Sb substituting for Ni in NiCr2O4 in I41/amd (1 in 4) was studied in DFT-LDA, where its density of electronic states g(E) within roughly 0.4 eV on either side of the Fermi level equals 0.484 states/eV per atom, its spin polarization around the Fermi energy equals 92.25 %, its net spin magnetization integrated over the cell equals 18.98 Bohr magnetons and its largest on-site spin moment equals 2.725 Bohr magnetons.